Simulation summary

Q: What does PBEsol+DMFT give for Nb_Si in CdI2-type silicon(IV) sulfide (1/9 substitution)?
A: The maximum long-time d-shell magnetic moment in the paramagnetic phase is 0.590 Bohr magnetons and the largest unscreened (instantaneous) d-shell local moment is 1.677 Bohr magnetons.

Task: estimate the PBEsol+DMFT result for Sc-site vanadium in wolframite-type scandium orthoniobate (1/4 substitution).
Answer: maximum long-time d-shell magnetic moment in the paramagnetic phase 1.938 Bohr magnetons and largest unscreened (instantaneous) d-shell local moment 2.142 Bohr magnetons